Simulation summary

LDA gives a two-dimensional (2D) nanosheet of trigonal Nb₂Se₃ in P3m1, trigonal (3L) a DOS within ~0.2 eV of E_F of 0.493 states/eV per atom.
WC gives a (010)-oriented surface of monoclinic Ba₄TeI₄ in C2/m, monoclinic (9.7 Å thick film) a DOS within ~0.2 eV of E_F of 0.545 states/eV per atom.
GGA-PBEsol gives a (001)-oriented surface of scheelite-type samarium vanadate (11.3 Å thick film) a DOS within ~0.2 eV of E_F of 1.252 states/eV per atom, a spin polarisation of the electronic states near the Fermi level of 100 % and a maximum local spin moment of 4.943 μB.
r²SCAN predicts that a (001)-oriented surface of orthorhombic YNiAl₃ in Pnma, orthorhombic (10.6 Å thick film) has a DOS within ~0.2 eV of E_F of 0.443 states/eV per atom.
r2SCAN+SOC predicts that hexagonal In₂Se (indium(I) selenide) in P6₃/mmc, hexagonal has a DOS within ~0.2 eV of E_F of 0.301 states/eV per atom.
HSE predicts that a (100)-oriented surface of monoclinic Pd₅Ag₂ in C2/c, monoclinic (12.3 Å thick film) has a DOS within ~0.2 eV of E_F of 0.780 states/eV per atom.
r²SCAN gives the (100) surface of LaCuNiGe2 in P4/nmm (4.2 Å film) a DOS within ~0.2 eV of E_F of 0.454 states/eV per atom.
HSE gives the (110) surface of Co2Pt in I4/mmm (3.7 Å film) a DOS within ~0.2 eV of E_F of 0.335 states/eV per atom, a spin polarisation of the electronic states near the Fermi level of -26.54 % and a maximum local spin moment of 2.278 μB.
SOGGA predicts that a (100) film of RhAs (about 11 Å thick) has a DOS within ~0.2 eV of E_F of 0.610 states/eV per atom.
LDA predicts that the (100) surface of BaIrSnGe in P4/nmm (10.5 Å film) has a DOS within ~0.2 eV of E_F of 0.477 states/eV per atom.
GGA-PBEsol predicts that a (100)-oriented surface of tetragonal Ca₄Zn₃In in I4/mmm, tetragonal (13.0 Å thick film) has a DOS within ~0.2 eV of E_F of 0.714 states/eV per atom.
HSE predicts that monoclinic Y₂Cu₂Ga in C2/c, monoclinic has a DOS within ~0.2 eV of E_F of 0.391 states/eV per atom.
LDA predicts that a (010)-oriented surface of monoclinic Sc₂Cr₂CSi₂ in C2/m, monoclinic (8.6 Å thick film) has a DOS within ~0.2 eV of E_F of 0.688 states/eV per atom.
HSE gives a (110)-oriented surface of tetragonal Ti₂Ga₃ in P4/m, tetragonal (4.4 Å thick film) a DOS within ~0.2 eV of E_F of 0.538 states/eV per atom.
GGA-PBEsol gives a (001)-oriented surface of tetragonal Ni₂Cu in I4₁/amd, tetragonal (5.2 Å thick film) a DOS within ~0.2 eV of E_F of 1.508 states/eV per atom, a spin polarisation of the electronic states near the Fermi level of -68.40 % and a maximum local spin moment of 0.627 μB.
HLE17 predicts that hexagonal MgCeCu₂ in P6₃/mmc, hexagonal has a DOS within ~0.2 eV of E_F of 3.264 states/eV per atom.